First-principles data

OH-terminated amorphous SiO2 (4.1 OH nm⁻²), reaction O-H* + TiI4 → O-TiI3* + HI at a full inhibitor layer of (dimethylamino)trimethylsilane (bound by SiMe3(NMe2) + H* → SiC3H9* + C2H7N; 2.8 per nm²), 1.45 nm² periodic slab, gas held at 10 Pa by transition-state theory on rev-vdW-DF2//r2SCAN+rVV10 (remark: not checked against measurements; one patch of a glass that a learned potential made; the slab has a lower form; with estimated vibrations) -> log10 of the net rate per site in s⁻¹ at 250 °C, for this reaction in the absence of competing ones -22.8, log10 of the net rate per site in s⁻¹ at 400 °C, for this reaction in the absence of competing ones -18.2, log10 of the net rate per site in s⁻¹ at 550 °C, for this reaction in the absence of competing ones -15.2
clean Cu(111), reaction [C4H9S]* + HfCp2Me2 → Me* + [C4H9S]Hf(C5H5)2Me (HfCp2Me2 = bis(cyclopentadienyl)dimethylhafnium) at a full inhibitor layer of butanethiol (bound by BuSH → C4H9S* + ½ H2; 6.1 per nm²), less one molecule per cell,, 1.48 nm² periodic slab, gas held at 10 Pa by transition-state theory on r2SCAN+rVV10 (remark: not checked against measurements; a structure isn't fully relaxed; from a constrained structure, not a true saddle; the final products' energy is unknown; with estimated vibrations) -> log10 of the net rate per site in s⁻¹ at 150 °C, for this reaction in the absence of competing ones -39.8, log10 of the net rate per site in s⁻¹ at 250 °C, for this reaction in the absence of competing ones -32.6, log10 of the net rate per site in s⁻¹ at 350 °C, for this reaction in the absence of competing ones -27.7